Calculated properties

neodymium cuprate in I4/mmm, tetragonal was studied in DFT-PBEsol, where its net magnetization equals 0.8 μB per atom.
Within DFT-PBE, α-iron (+2.4% uniaxial strain parallel to [001]) is found to have a net magnetization of 2.1 μB per atom. As measured, unstrained Fe (bcc, Im-3m) has a saturation moment per atom of 2.2 μB (0 K).
Fe2Co3Cu3 in P-4m2, tetragonal was studied in DFT-PBEsol, where its net magnetization equals 1.3 μB per atom.
TiBrCl in F-43m, cubic was studied in DFT (LDA), where its net magnetization equals 0.7 μB per atom.